HfZrO4 (HZO) (Pc, #7), vacancy–Si complex (v_O–Si_Hf), on the O sublattice with 2 Hf and 1 Zr neighbours, average bond length 2.11 Å, total magnetization 0 μB for q = 0 and 1 μB for q = -1, in a metastable structure at q = -1 by DD-r2SCAN (remark: it has rearranged away from the named sites; such values missed their lab check) → vertical optical ionization energy, electron to the conduction band, initial charge state -1 1.80 eV
baddeleyite-type hafnium oxide, H–Ta complex (H_i–Ta_Hf), total magnetic moment 1 μB for q = +1 and 0 μB for q = 0, metastable configuration at q = +1 by DFT (r2SCAN) (remark: one charge is never the lowest (negative U); such energies were too low in their lab check) → vertical optical ionization energy, electron to the conduction band, initial charge state 0 4.37 eV
hexagonal La2O3 (P-3m1), Sb on La's site, net spin 0 μB at charge 0 and 1 μB at charge -1 by HISS (remark: one charge is never the lowest (negative U); such values missed their lab check) → vertical optical ionization energy, electron to the conduction band, initial charge state -1 2.87 eV
beta-gallium oxide, vacancy–Li complex (v_O–Li_Ga), Ga site with 4 O neighbours at a mean 1.84 Å and O site with 3 Ga neighbours at a mean 1.91 Å, magnetic moment 1 μ_B at q = +1 and 0 μ_B at q = 0 by DFT (r2SCAN) (remark: the host also self-traps holes; such energies were too low in their lab check) → vertical hole photoionization energy of the defect in charge state +1 1.38 eV
alpha-Al2O3 (R-3c), Ga on Al's site next to interstitial H, net spin 0 μB at charge +1 and 1 μB at charge 0, in a metastable form at charge 0 by DFT (r2SCAN) (remark: one charge is never the lowest (negative U); such energies were too low in their lab check) → vertical optical ionization energy, electron to the conduction band, initial charge state 0 2.92 eV, vertical photoluminescence energy for hole capture at charge 0 4.23 eV
low quartz (silica), H–Zr complex (H_i–Zr_Si), total magnetic moment 1 μB for q = 0 and 0 μB for q = -1, metastable configuration at q = -1 by DFT (r2SCAN) (remark: one charge is never the lowest (negative U); such energies were too low in their lab check) → vertical optical ionization energy, electron to the conduction band, initial charge state -1 4.82 eV, vertical photoluminescence energy for hole capture at charge -1 1.78 eV
diamond (carbon), H–S complex (H_i–S_C), spin-polarized, total moment 1 μB at charge state 0 and 0 μB at charge state -1 by DD-r2SCAN (remark: such values missed their lab check) → vertical optical ionization energy, electron to the conduction band, initial charge state -1 0.44 eV, vertical photoluminescence energy for hole capture at charge -1 5.14 eV
wurtzite AlN (P63mc), C on Al's site, net spin 1 μB at charge 0 and 0 μB at charge -1 by hybrid DFT (HSE06) (remark: such energies were too low in their lab check) → vertical optical ionization energy, electron to the conduction band, initial charge state -1 3.25 eV, vertical photoluminescence energy for hole capture at charge -1 2.35 eV, vertical hole photoionization energy of the defect in charge state 0 5.55 eV
GaN (gallium nitride), vacancy–P complex (v_Ga–P_N), spin-polarized, total moment 1 μB at charge state -2 and 0 μB at charge state -3 by hybrid DFT (HSE06) (remark: the same atoms are lower as another defect; such energies were too low in their lab check) → vertical optical ionization energy, electron to the conduction band, initial charge state -3 0.81 eV, vertical photoluminescence energy for hole capture at charge -3 2.40 eV
β-Si3N4 (P63/m), B on Si's site next to O on N's site, on the N site with 3 Si neighbours at a mean 1.73 Å, net spin 0 μB at charge 0 and 1 μB at charge -1 by DFT (r2SCAN) (remark: one charge is never the lowest (negative U); such energies were too low in their lab check) → vertical optical ionization energy, electron to the conduction band, initial charge state -1 1.55 eV, vertical photoluminescence energy for hole capture at charge -1 3.44 eV
rutile TiO2 (P42/mnm), Hg on Ti's site, net spin 0 μB at charge +2 and 1 μB at charge +1 by DFT (r2SCAN) (remark: one charge is never the lowest (negative U); depends on the cell's size; the host also self-traps holes; such energies were too low in their lab check) → vertical hole photoionization energy of the defect in charge state +2 1.28 eV
Si (silicon), Sb–As complex (Sb_Si–As_Si), spin-polarized, total moment 1 μB at charge state +1 and 0 μB at charge state 0 by hybrid DFT (HSE06) (remark: it has rearranged away from the named sites; the pair isn't bound at some charges; such energies were too low in their lab check) → vertical optical ionization energy, electron to the conduction band, initial charge state 0 1.01 eV, vertical photoluminescence energy for hole capture at charge 0 0.13 eV
tungstenite (tungsten disulfide) (P63/mmc, #194), interstitial H atom, total magnetic moment 0 μB for q = +1 and 1 μB for q = 0, metastable configuration at q = +1 by hybrid DFT (HSE06) (remark: such energies were too low in their lab check) → vertical optical ionization energy, electron to the conduction band, initial charge state 0 1.26 eV, vertical photoluminescence energy for hole capture at charge 0 0.26 eV
zinc-blende GaAs (F-43m), C on As's site next to a vacancy of As, net spin 0 μB at charge 0 and 1 μB at charge -1, in a metastable form at charge 0 by DFT (r2SCAN) (remark: one charge is never the lowest (negative U); such energies were too low in their lab check) → vertical optical ionization energy, electron to the conduction band, initial charge state -1 0.46 eV, vertical photoluminescence energy for hole capture at charge -1 0.50 eV
tetragonal rutile tin dioxide, Ag substituting for Sn, spin-polarized, total moment 2 μB at charge state -1 and 1 μB at charge state -2 by DD-r2SCAN (remark: such values missed their lab check) → vertical optical ionization energy, electron to the conduction band, initial charge state -2 1.60 eV, vertical photoluminescence energy for hole capture at charge -2 2.38 eV
ZnO (zinc oxide), Tc substituting for Zn, total magnetic moment 3 μB for q = +2 and 4 μB for q = +1, metastable configuration at q = +2 by HISS (remark: such values missed their lab check) → vertical optical ionization energy, electron to the conduction band, initial charge state +1 2.61 eV, vertical photoluminescence energy for hole capture at charge +1 0.85 eV
4H-silicon carbide, O–C complex (O_i–C_i), spin-polarized, total moment 1 μB at charge state -1 and 0 μB at charge state -2 by DD-r2SCAN (remark: such values missed their lab check) → vertical optical ionization energy, electron to the conduction band, initial charge state -2 1.25 eV, vertical photoluminescence energy for hole capture at charge -2 2.25 eV